{"formula": "4H-SiC", "sg": "P63mc", "case": "Cl on C's site next to vanadium (V, which isn't a vacancy) on Si's site, 4H polytype, charge -1, spin 3/2, on the hexagonal site of C and the hexagonal site of Si, about Cs symmetry, nucleus: V with 3 C at 1.99 to 2.00 Å and 1 Cl at 2.34 Å, part of the defect and with the most spin", "xc": "PBEsol on HSE06 geometries", "remark": "not checked against measurements", "quadrupole coupling constant e²qQ/h for ⁵¹V [MHz]": -0.53}
{"formula": "diamond-cubic Ge", "sg": "Fd-3m", "case": "vanadium interstitial, at the measured lattice, charge +2, spin 3/2, about Td symmetry, nucleus: V with 10 Ge at 2.58 to 2.86 Å, part of the defect and with the most spin", "xc": "hybrid DFT (HSE06)", "remark": "not checked against measurements", "quadrupole coupling constant e²qQ/h for ⁵¹V [MHz]": 0.00}
{"formula": "monoclinic HfO2", "case": "vanadium dopant on a hafnium site, charge 0, spin 1/2, about C1 symmetry, nucleus: V with 7 O at 1.84 to 2.34 Å, part of the defect and with the most spin", "xc": "DD-PBE0 on HSE06 geometries", "remark": "not checked against measurements", "quadrupole coupling constant e²qQ/h for ⁵¹V [MHz]": 10.8}